First-principles data

Compound; Symmetry; expt.; Method; Formation energy [eV per atom]
hexagonal CsSnCO₃F; No. 187; -; r2SCAN; -1.81
monoclinic zirconia; -; formation enthalpy = -261.5 kcal/mol, or -3.78 eV/atom (monoclinic, 298 K); r2SCAN; -3.74
Y2BeO4; Pnma; -; r2SCAN; -3.59
hexagonal intermetallic Ca₃Mg₃CuTl₂; No. 189; -; r2SCAN; -0.28
cubic titanium gold oxide (Ti₃AuO); No. 221; -; r2SCAN+rVV10; -1.45
tetragonal lanthanum osmium germanide (LaOs₂Ge₂); No. 139; -; r2SCAN; -0.47
tetragonal Sr₃BaSb₂O; No. 107; -; r2SCAN; -1.84
hexagonal strontium tantalum nitride (SrTaN₂); No. 194; -; r2SCAN; -1.21